Calculated properties

gaseous SnH3(SiMe3), name: trihydrido(trimethylsilyl)tin by G0W0@ωB97X-D3(BJ)//ωB97X-D3(BJ) → binding energy of occupied level 1 (counted from the highest, with levels of like energy grouped) 9.4 eV
gaseous BMe3, name: trimethylborane by G0W0@ωB97X-D3(BJ)//ωB97X-D3(BJ) → binding energy of occupied level 1 (counted from the highest, with levels of like energy grouped) 11.2 eV, binding energy of occupied level 2 (counted from the highest, with levels of like energy grouped) 13.3 eV, binding energy of occupied level 3 (counted from the highest, with levels of like energy grouped) 13.6 eV, binding energy of occupied level 4 (counted from the highest, with levels of like energy grouped) 14.6 eV, binding energy of occupied level 5 (counted from the highest, with levels of like energy grouped) 15.3 eV
gaseous CoCp, name: (cyclopentadienyl)cobalt by G0W0@ωB97X-D3(BJ)//ωB97X-D3(BJ) (remark: not checked against measurements) → binding energy of occupied level 1 (counted from the highest, with levels of like energy grouped) 6.6 eV, binding energy of occupied level 2 (counted from the highest, with levels of like energy grouped) 7.3 eV, binding energy of occupied level 3 (counted from the highest, with levels of like energy grouped) 7.7 eV, binding energy of occupied level 4 (counted from the highest, with levels of like energy grouped) 8.2 eV, binding energy of occupied level 5 (counted from the highest, with levels of like energy grouped) 8.6 eV, binding energy of occupied level 6 (counted from the highest, with levels of like energy grouped) 8.8 eV
gaseous SiCl2(NH3), name: amminedichlorosilicon by G0W0@ωB97X-D3(BJ)//ωB97X-D3(BJ) → binding energy of occupied level 1 (counted from the highest, with levels of like energy grouped) 8.7 eV, binding energy of occupied level 2 (counted from the highest, with levels of like energy grouped) 10.9 eV, binding energy of occupied level 3 (counted from the highest, with levels of like energy grouped) 11.4 eV, binding energy of occupied level 4 (counted from the highest, with levels of like energy grouped) 11.5 eV, binding energy of occupied level 5 (counted from the highest, with levels of like energy grouped) 12.2 eV, binding energy of occupied level 6 (counted from the highest, with levels of like energy grouped) 13.0 eV
gaseous HtBu-amd, name: N,N'-di-tert-butylacetamidine by G0W0@ωB97X-D3(BJ)//ωB97X-D3(BJ) → binding energy of occupied level 1 (counted from the highest, with levels of like energy grouped) 8.1 eV, binding energy of occupied level 2 (counted from the highest, with levels of like energy grouped) 8.5 eV, binding energy of occupied level 3 (counted from the highest, with levels of like energy grouped) 10.9 eV, binding energy of occupied level 4 (counted from the highest, with levels of like energy grouped) 11.4 eV, binding energy of occupied level 5 (counted from the highest, with levels of like energy grouped) 11.8 eV, binding energy of occupied level 6 (counted from the highest, with levels of like energy grouped) 12.3 eV
gaseous Li(dmae), name: (2-dimethylaminoethoxo)lithium by G0W0@ωB97X-D3(BJ)//ωB97X-D3(BJ) → binding energy of occupied level 1 (counted from the highest, with levels of like energy grouped) 7.8 eV